First-principles data

## zincblende indium phosphide (space group F-43m, No. 216), Sb-for-In substitution (Sb<sub>In</sub>), q = +1, 1 unpaired spin, defect density 1e20 cm⁻³, without phonon-carrier scattering
HSE06 (partly with r2SCAN force constants) + T-matrix and Boltzmann transport results
remark: the same calculation in r2SCAN missed its lab check on dopants that give free carriers; the defect's scattering is probably a little low; leaves out scattering by the defect's spin or reorientation; from a small supercell, whose images affect the defect strongly
lattice contribution to the thermal conductivity at 200 K: 29.7 W/mK
lattice contribution to the thermal conductivity at 400 K: 17.7 W/mK
lattice contribution to the thermal conductivity at 600 K: 12.5 W/mK

## zincblende Ge<sub>0.5</sub>Si<sub>0.5</sub>, O-for-Ge substitution (O<sub>Ge</sub>), ordered model, charge state 0, off-center O after relaxation, akin to a vacancy–interstitial complex, defect density 1e20 cm^-3
HSE06 (partly with r2SCAN force constants) + T-matrix and Boltzmann transport results
remark: the same calculation in r2SCAN missed its lab check; from a small supercell, whose images affect the defect strongly; the real, disordered material conducts heat much less well
lattice contribution to the thermal conductivity at 200 K: 46.9 W/mK
lattice contribution to the thermal conductivity at 400 K: 28.4 W/mK
lattice contribution to the thermal conductivity at 600 K: 22.1 W/mK

## 4H-silicon carbide, In-for-C substitution (In<sub>C</sub>), 4H polytype, C(h) site, q = -1, no phonon-carrier scattering, defect concentration 1×10²⁰ cm⁻³, directionally averaged
PBEsol (partly with r2SCAN force constants) + T-matrix and Boltzmann transport results
remark: the same calculation in r2SCAN missed its lab check on dopants that give free carriers; the defect's scattering is probably a little low; from a small supercell, whose images affect the defect strongly
lattice contribution to the thermal conductivity at 200 K: 187 W/mK
lattice contribution to the thermal conductivity at 400 K: 104 W/mK
lattice contribution to the thermal conductivity at 600 K: 76.7 W/mK

## ZnInGaO<sub>4</sub> (indium gallium zinc oxide) (space group R3m, No. 160), Li-for-Ga substitution (Li<sub>Ga</sub>), ordered structure, charge state -2, phonon-carrier scattering neglected, defect concentration 1×10²⁰ cm⁻³, directionally averaged
HSE06 (partly with r2SCAN force constants) + T-matrix and Boltzmann transport results
remark: the same calculation in r2SCAN missed its lab check on dopants that give free carriers; the defect's scattering is probably a little low; the real, disordered material conducts heat much less well
lattice contribution to the thermal conductivity at 200 K: 34.9 W/mK
lattice contribution to the thermal conductivity at 400 K: 15.7 W/mK
lattice contribution to the thermal conductivity at 600 K: 10.2 W/mK

## zincblende aluminum phosphide (space group F-43m, No. 216), B-for-P substitution (B<sub>P</sub>), N<sub>defect</sub> = 1e20 cm^-3, charge state -2, free-carrier scattering omitted
HSE06 (partly with r2SCAN force constants) + T-matrix and Boltzmann transport results
remark: the same calculation in r2SCAN missed its lab check on dopants that give free carriers; the defect's scattering is probably a little low
lattice contribution to the thermal conductivity at 200 K: 131 W/mK
lattice contribution to the thermal conductivity at 400 K: 59.3 W/mK
lattice contribution to the thermal conductivity at 600 K: 38.4 W/mK

## periclase (magnesium oxide), Ni-for-Mg substitution (Ni<sub>Mg</sub>), N<sub>defect</sub> = 1e20 cm^-3, charge state +2, free-carrier scattering omitted
HSE06 (partly with r2SCAN force constants) + T-matrix and Boltzmann transport results
remark: the same calculation in r2SCAN missed its lab check on dopants that give free carriers; the defect's scattering is probably a little low
lattice contribution to the thermal conductivity at 200 K: 69.3 W/mK
lattice contribution to the thermal conductivity at 400 K: 33.8 W/mK
lattice contribution to the thermal conductivity at 600 K: 22.0 W/mK

## silicon-I, substitutional Mn dopant (Mn<sub>Si</sub>), neutral defect with 3 unpaired electrons, concentration 1 × 10²⁰ cm⁻³
HSE06 (partly with r2SCAN force constants) + T-matrix and Boltzmann transport results
remark: the same calculation in r2SCAN missed its lab check; leaves out scattering by the defect's spin or reorientation; rough, as its electronic state depends on the k-points
lattice contribution to the thermal conductivity at 200 K: 57.0 W/mK
lattice contribution to the thermal conductivity at 400 K: 38.3 W/mK
lattice contribution to the thermal conductivity at 600 K: 29.5 W/mK

## wurtzite aluminum nitride, Zr-for-Al substitution (Zr<sub>Al</sub>), charge q = 0, spin moment 1 μ<sub>B</sub>, n<sub>def</sub> = 1×10²⁰ cm⁻³, orientationally averaged
r2SCAN + T-matrix and Boltzmann transport results
remark: this method missed its lab check; leaves out scattering by the defect's spin or reorientation; the change in the bonds probably reaches beyond the atoms calculated; the force constants are rough
lattice contribution to the thermal conductivity at 200 K: 106 W/mK
lattice contribution to the thermal conductivity at 400 K: 77.1 W/mK
lattice contribution to the thermal conductivity at 600 K: 60.1 W/mK

## cubic aluminum arsenide, Se-for-As substitution (Se<sub>As</sub>), N<sub>defect</sub> = 1e20 cm^-3, charge state +1, free-carrier scattering omitted
PBEsol (partly with r2SCAN force constants) + T-matrix and Boltzmann transport results
remark: the same calculation in r2SCAN missed its lab check on dopants that give free carriers; the defect's scattering is probably a little low; the change in the bonds probably reaches beyond the atoms calculated
lattice contribution to the thermal conductivity at 200 K: 106 W/mK
lattice contribution to the thermal conductivity at 400 K: 45.4 W/mK
lattice contribution to the thermal conductivity at 600 K: 27.2 W/mK

## cubic gallium arsenide, Co-for-Ga substitution (Co<sub>Ga</sub>), defect conc. 1E20/cm3, q = -1, 3 unpaired e⁻, excl. free-carrier scattering
PBEsol (partly with r2SCAN force constants) + T-matrix and Boltzmann transport results
remark: the same calculation in r2SCAN missed its lab check on dopants that give free carriers; the defect's scattering is probably a little low; leaves out scattering by the defect's spin or reorientation; the change in the bonds probably reaches beyond the atoms calculated
lattice contribution to the thermal conductivity at 200 K: 49.5 W/mK
lattice contribution to the thermal conductivity at 400 K: 23.4 W/mK
lattice contribution to the thermal conductivity at 600 K: 14.9 W/mK

## diamond (carbon), substitutional Ba dopant (Ba<sub>C</sub>), charge state 0, 1×10²⁰ defects per cm³
r2SCAN + T-matrix and Boltzmann transport results
remark: this method missed its lab check
lattice contribution to the thermal conductivity at 200 K: 514 W/mK
lattice contribution to the thermal conductivity at 400 K: 334 W/mK
lattice contribution to the thermal conductivity at 600 K: 309 W/mK

## zincblende gallium phosphide, C-for-Ga substitution (C<sub>Ga</sub>), N<sub>defect</sub> = 1e20 cm^-3, charge state +1, free-carrier scattering omitted
r2SCAN + T-matrix and Boltzmann transport results
remark: this method missed its lab check on dopants that give free carriers; the defect's scattering is probably a little low
lattice contribution to the thermal conductivity at 200 K: 83.2 W/mK
lattice contribution to the thermal conductivity at 400 K: 45.3 W/mK
lattice contribution to the thermal conductivity at 600 K: 31.0 W/mK

## alpha-alumina, Au-for-Al substitution (Au<sub>Al</sub>), q = +2, defect density 1×10²⁰ cm⁻³, without phonon-carrier scattering, orientational average
PBEsol (partly with r2SCAN force constants) + T-matrix and Boltzmann transport results
remark: the same calculation in r2SCAN missed its lab check on dopants that give free carriers; the defect's scattering is probably a little low; may not be converged in the phonon mesh
lattice contribution to the thermal conductivity at 200 K: 34.6 W/mK
lattice contribution to the thermal conductivity at 400 K: 18.1 W/mK
lattice contribution to the thermal conductivity at 600 K: 12.8 W/mK

## zinc-blende InAs (space group F-43m), vacancy on In's site, charge -3, no free-carrier scattering, 1e20 defects/cm³
PBEsol (partly with r2SCAN force constants) + T-matrix and Boltzmann transport results
remark: the same calculation in r2SCAN missed its lab check on dopants that give free carriers; the defect's scattering is probably a little low; from a small supercell, whose images affect the defect strongly; the host's gap nearly or wholly closes in this functional; a lower structure may have been missed; this charge state may not be the stable one
lattice contribution to the thermal conductivity at 200 K: 9.49 W/mK
lattice contribution to the thermal conductivity at 400 K: 5.84 W/mK
lattice contribution to the thermal conductivity at 600 K: 4.27 W/mK

## BN (boron nitride) (space group F-43m, No. 216), Ta-for-B substitution (Ta<sub>B</sub>), neutral defect with 2 unpaired electrons, concentration 1 × 10²⁰ cm⁻³
r2SCAN + T-matrix and Boltzmann transport results
remark: this method missed its lab check; leaves out scattering by the defect's spin or reorientation
lattice contribution to the thermal conductivity at 200 K: 269 W/mK
lattice contribution to the thermal conductivity at 400 K: 255 W/mK
lattice contribution to the thermal conductivity at 600 K: 226 W/mK

## wurtzite gallium nitride, Cd-for-Ga substitution (Cd<sub>Ga</sub>), q = -1, defect density 1×10²⁰ cm⁻³, without phonon-carrier scattering, orientational average
PBEsol (partly with r2SCAN force constants) + T-matrix and Boltzmann transport results
remark: the same calculation in r2SCAN missed its lab check on dopants that give free carriers; the defect's scattering is probably a little low
lattice contribution to the thermal conductivity at 200 K: 173 W/mK
lattice contribution to the thermal conductivity at 400 K: 91.7 W/mK
lattice contribution to the thermal conductivity at 600 K: 64.6 W/mK

## diamond-cubic germanium, substitutional Cd dopant (Cd<sub>Ge</sub>), N<sub>defect</sub> = 1e20 cm^-3, charge state -2, free-carrier scattering omitted
PBEsol (partly with r2SCAN force constants) + T-matrix and Boltzmann transport results
remark: the same calculation in r2SCAN missed its lab check on dopants that give free carriers; the host's gap nearly or wholly closes in this functional; sensitive to a small gap between the defect's levels
lattice contribution to the thermal conductivity at 200 K: 43.0 W/mK
lattice contribution to the thermal conductivity at 400 K: 23.6 W/mK
lattice contribution to the thermal conductivity at 600 K: 16.1 W/mK

## beta-Ga2O3 (space group C2/m), Fe on Ga's site, octahedral Ga site, charge +2, 3 unpaired electrons, no free-carrier scattering, 1e20 defects/cm³, averaged over directions
PBEsol (partly with r2SCAN force constants) + T-matrix and Boltzmann transport results
remark: the same calculation in r2SCAN missed its lab check on dopants that give free carriers; the defect's scattering is probably a little low; leaves out scattering by the defect's spin or reorientation; the change in the bonds probably reaches beyond the atoms calculated; sensitive to a small gap between the defect's levels
lattice contribution to the thermal conductivity at 200 K: 23.0 W/mK
lattice contribution to the thermal conductivity at 400 K: 11.0 W/mK
lattice contribution to the thermal conductivity at 600 K: 7.36 W/mK

## bixbyite indium oxide, Hf-for-In substitution (Hf<sub>In</sub>), indium site of C2 point symmetry, charge q = +1, scattering from mobile carriers omitted, [defect] = 1 × 10²⁶ m⁻³
r2SCAN + T-matrix and Boltzmann transport results
remark: this method missed its lab check on dopants that give free carriers; the defect's scattering is probably a little low
lattice contribution to the thermal conductivity at 200 K: 21.7 W/mK
lattice contribution to the thermal conductivity at 400 K: 9.36 W/mK
lattice contribution to the thermal conductivity at 600 K: 6.22 W/mK